Computed values

gas-phase conversion of RuOF<sub>4</sub> to RuO(OOH)F<sub>3</sub> via protonolysis by H<sub>2</sub>O<sub>2</sub> with release of HF by transition-state theory with Eckart tunneling on ωB97M-V//ωB97X-D3(BJ) (remark: this method missed its lab check on rates) → log10 of the per-collision reaction probability at 100 °C in the high-pressure limit -5.8, log10 of the per-collision reaction probability at 200 °C in the high-pressure limit -5.6, log10 of the per-collision reaction probability at 300 °C in the high-pressure limit -5.5, log10 of the per-collision reaction probability at 400 °C in the high-pressure limit -5.4
SiO<sub>2</sub>/Si(110) interface, Si atom (bonded to 1 H at 1.70 Å and 4 Si at 2.34 to 2.52 Å; bonded to the added H; 7.0 Å into the Si from the interface) at interstitial H (charge -1; 8.4 Å into the Si from the interface) in a stack by r2SCAN ΔSCF on HSE06 geometries (remark: atoms' shifts narrowly missed their lab check; one small model of the interface; the frozen core made Si's shifts 12% too large in test molecules) → Si 2p core-level shift relative to the same atom in the defect-free structure -0.48 eV
3C-GaP, H<sub>i</sub> center, net spin 0 μB at charge +1 and 1 μB at charge 0, in a metastable form at charge 0 by DD-r2SCAN (remark: one charge is never the lowest (negative U); other motions may carry the capture; such barriers missed their lab check, and real ones can be far lower) → electron capture barrier from Marcus theory (initial charge state +1) 0.10 eV
CH<sub>3</sub>CH<sub>2</sub>OH adsorbed on Ir(111) precovered with 1.9 hfac per nm², 1.61 nm² cell, hfac: hexafluoroacetylacetonate by rev-vdW-DF2 (remark: this method missed its lab check on clean surfaces; the clean surface's cell may differ in width) → adsorption energy difference from the bare surface (positive if weaker) -0.31 eV
the gas-phase dissociative electron attachment e⁻ + AlMe2(NC4H8) → AlMe(NC4H8)⁻ + CH3, ligand: pyrrolidino by r2SCAN-D4//ωB97X-D3(BJ) (remark: not checked against measurements) → minimum energy thermochemically required for the reaction at 0 K 2.40 eV
HfZrO<sub>4</sub> (space group No. 7), (Al<sub>Zr</sub>–W<sub>Hf</sub>) defect complex, polar orthorhombic phase, Hf and Zr in alternate (001) planes, charge +1 by r2SCAN → q<sub>Bader</sub>(Hf) for one atom 3.1 Å from the defect center 2.66 e, q<sub>Bader</sub>(Zr) for one atom 3.1 Å from the defect center 2.68 e, q<sub>Bader</sub>(O) for one atom 3.2 Å from the defect center -1.29 e, q<sub>Bader</sub>(O) for one atom 3.3 Å from the defect center -1.39 e, q<sub>Bader</sub>(O) for one atom 3.7 Å from the defect center -1.41 e, q<sub>Bader</sub>(O) for one atom 3.8 Å from the defect center -1.23 e
outward diffusive transport of fluorine at the aluminum termination of θ-CuAl<sub>2</sub>(001), 1.4 F atoms/nm², from its most stable site up to 2.15 Å deep to that on the surface by RPBE + harmonic transition-state theory on rescaled rev-vdW-DF2 geometries and vibrations (remark: not checked against measurements) → base-10 logarithm of the rate constant in s⁻¹ at 200 °C 6.2, base-10 logarithm of the rate constant in s⁻¹ at 300 °C 7.4, base-10 logarithm of the rate constant in s⁻¹ at 400 °C 8.3
amorphous oxide with a metal composition of In:Ga:Zn = 1:3:6, Zn atom (bonded to 4 O; to 5 O without the defect; 3.15 Å from the defect) at interstitial H (charge -1; as a hydroxyl; nearest metals Zn at 2.4 Å, Ga at 2.4 Å, Ga at 2.6 Å, Ga at 2.8 Å and Zn at 3.1 Å) by r2SCAN (remark: not checked against measurements; a learned potential made the glass; metals trap two of the electrons, and in HSE06 such forms are almost never as stable as charge +1; without the cell's charged background, about 0.2 eV higher per unit of positive charge; with the core hole its sign may differ) → Zn 1s binding energy shift in the initial-state approximation, relative to the Zn mean in the pristine film 0.10 eV, initial-state chemical shift of the Zn 1s XPS binding energy from the same atom's defect-free value 0.14 eV
a-SiO<sub>2</sub> with 4.1 OH/nm², etch step (*O)SiF3 + HF(g) + NH3(g) → *OH + NH3(g) + SiF4(g) (HF breaking the last Si-O back bond, with NH3 as the proton's relay; once the site has reacted with 1 HF), at a site where one Si atom starts bonded to F at 1.56, F at 1.57, F at 1.57, O at 1.59 Å, 1.45 nm² cell by RPBE//r2SCAN+rVV10 (remark: r2SCAN+rVV10 missed its lab check on barriers; a barrierless path may exist; a higher saddle may lie on the way; one patch of a glass that a learned potential made; one site of one small amorphous model; the product is barely a minimum; the saddle covers only a later part of the step; the saddle covers only part of the step; the surface is metastable, as it has a lower form) → reverse barrier height referenced to the adsorbed products 0.07 eV
the reaction SiH3CH3* → CH3* + SiH3* on Ni/Si-terminated NiSi(111) precovered with 1.9 Me-amd per nm², 1.54 nm² cell, Me-amd: N,N'-dimethylacetamidinate by harmonic transition-state theory on RPBE//rev-vdW-DF2 (remark: the barrier may be too high, as the path starts above the reactants' lowest state; the layer rearranges into a higher form than its reference, and a lower one may exist; the search may have missed a lower arrangement of the layer; only an estimate, as no saddle converged) → log10 γ (reaction probability per gas-phase collision with the surface, no blocking by the layer, 300 °C) -20.3
gaseous Ga(OMe)3, name: trimethoxogallium by binary-encounter-Bethe (BEB) theory on G0W0 levels//ωB97X-D3(BJ) (remark: this method missed its lab check) → σ<sub>max</sub> (total electron-impact ionization) 17.2 Å²
diamond-cubic Ge, Au<sub>Ge</sub> center, at the measured lattice, charge -1 by r2SCAN (remark: the ground state's spin is unsure) → mean QTAIM charge q(Ge) of 3 atoms 2.4 Å from the centre of the defect 0.14 e, q<sub>Bader</sub>(Ge) for one atom 2.5 Å from the defect center 0.20 e, mean QTAIM charge q(Ge) of 4 atoms 3.9 Å from the centre of the defect 0.00 e, mean QTAIM charge q(Ge) of 5 atoms 4.0 Å from the centre of the defect 0.00 e, mean QTAIM charge q(Ge) of 3 atoms 4.1 Å from the centre of the defect -0.01 e
Ta(CH<sub>2</sub>)(CH<sub>3</sub>)* → Ta(CH<sub>3</sub>)* + CH<sub>2</sub>* on the N-terminated ε-TaN(10-11) surface by RPBE//rev-vdW-DF2 (remark: this method puts whole depositions too far uphill) → reaction energy for separately adsorbed reactants and products -0.07 eV
zinc-blende SiGe, (B<sub>Ge</sub>–V<sub>Si</sub>) defect complex, an ordered alloy, charge -1, C3v symmetry, local vibrational mode: the highest of 3, 2-fold degenerate by r2SCAN (remark: the ground state's spin is unsure; a nearby empty level may soften the modes too much; another spin is lower in r2SCAN) → ¹¹B→¹⁰B isotope shift of the harmonic frequency for the defect's B atom 26.6 1/cm
TiSi<sub>2</sub> (space group No. 63), Cr diffusing by the vacancy mechanism, on Ti's site, paired with a vacancy of Ti, axes a < c < b by optB86b-vdW on r2SCAN geometries (remark: not checked against measurements; an upper bound; activation energies built on it missed their lab check) → migration barrier E<sub>m</sub> (∥ [001]) 4.56 eV, upper bound on the migration barrier within the (010) plane 5.06 eV, upper limit on the migration energy for diffusion in all three dimensions 6.17 eV, highest saddle-point energy for solute jumps, relative to the most stable solute–vacancy pair 3.29 eV
MoP (space group No. 187), Hf diffusing by the vacancy mechanism, on Mo's site, paired with a vacancy of Mo, rich limits set by the pure elements or spontaneous vacancies, ignoring other compounds by RPBE on r2SCAN geometries (remark: the same calculation in r2SCAN missed its lab check; a structure wasn't relaxed in its final electronic state; a saddle isn't fully relaxed; diffusion in real samples may be far faster) → activation energy for diffusion including vacancy formation in the molybdenum-rich limit 5.88 eV, activation energy for diffusion including vacancy formation in the phosphorus-rich limit 4.63 eV
t-ZrO<sub>2</sub>:Nd (P42/nmc) with 6.25% Nd on the cation sublattice and 1.56% charge-compensating V_O on the O sublattice, clamped to the polar phase's (111) plane at 0% biaxial strain, in its own lowest orientation, one quasi-random Zr30Nd2O63 cell by LDA (remark: not checked against measurements; the tetragonal cell is distorted, and is tetragonal only on average; 4f levels left out) → computed bandgap energy (counting any defect levels) 3.9 eV
an O vacancy near the interface of SiO2 on the polar faces of Al0.25Ga0.75N, 3.6 Å into the amorphous SiO2 from interface 1, the metal face, (0001), of Al0.25Ga0.75N against SiO2, at a site bonded to 2 Si by HSE06 (remark: one site in one model; this method missed its lab check) → Fermi contact coupling of 29Si at the atom carrying the most spin, charge state +1 -1114.6 MHz
Nb (space group No. 229), migration of the Be interstitial by r2SCAN (remark: not checked against measurements; activation energies built on it missed their lab check) → barrier to long-range 3D migration 0.21 eV
HfO2/SiO2 on Si0.75Ge0.25(001) strained to Si, Si atom (bonded to 1 H at 1.48 Å, 2 Si at 2.33 Å and 1 Ge at 2.38 Å; bonded to the added H; 1.6 Å into the Si0.75Ge0.25 from the Si0.75Ge0.25/SiO2 interface at the channel's upper face) at a Si vacancy with added 3 H (charge +1; 2.9 Å into the Si0.75Ge0.25 from the Si0.75Ge0.25/SiO2 interface at the channel's upper face) in a stack by r2SCAN ΔSCF on HSE06 geometries (remark: atoms' shifts narrowly missed their lab check; one small model of the interface; the alloy is an ordered stand-in; the frozen core made Si's shifts 12% too large in test molecules) → Si 2p core-level shift relative to the same atom in the defect-free structure 0.07 eV
reaction Mo(PhEt)2* + O* → Mo(PhEt)* + cyclo[C(CH2CH3)CHCH(O)CHCHCH]* on Mo(111), PhEt: ethylbenzene by r2SCAN+rVV10//rev-vdW-DF2 (remark: this method puts whole depositions too far uphill; an adsorbate's ring lies on the surface, and has nearly left its metal) → reaction energy for separately adsorbed reactants and products -2.28 eV
Mg<sub>3</sub>CdTe<sub>4</sub> (space group No. 215), Co<sub>Mg</sub> center, an ordered alloy by r2SCAN+rVV10 → number of unpaired electrons in the +1 charge state 4, number of unpaired electrons in the 0 charge state 3, number of unpaired electrons in the -1 charge state 2, m<sub>loc</sub>(Co), q = +1, PAW-sphere projection 2.51 μ_B, m<sub>loc</sub>(Co), q = 0, PAW-sphere projection 2.41 μ_B, m<sub>loc</sub>(Co), q = -1, PAW-sphere projection 1.86 μ_B
free-standing ZrO<sub>2</sub> slab (parent phase: tetragonal P42/nmc, orientation: (110), cation layers: 6), indexed on a 3.6 × 3.6 × 5.2 Å cell, with 2 × (O added as a peroxide) on each face per 26 Å² cell by HSE06 on r2SCAN+rVV10 geometries (remark: not checked against measurements; it may have no barrier to the lower form; only metastable) → surface energy γ (mean of both faces, relative to the crystal and free O2 at 0 K) 2.0 J/m², E<sub>rel</sub> w.r.t. monoclinic P21/c bulk and O<sub>2</sub>(g) at 0 K 641.1 meV per cation, magnitude of the vacuum-level step across the film 0.01 eV
GaAlAs<sub>2</sub> (P-4m2) doped with silicon to 6.8×10²⁰ cm⁻³ (6.25% of the gallium sites), ordered alloy, periodic array of neutral dopants, at the undoped r2SCAN lattice, no spin-orbit coupling by r2SCAN (remark: the same calculation in HSE06 missed its lab check) → computed dopant-induced band-gap change ΔE<sub>g</sub> between host-derived band edges -0.059 eV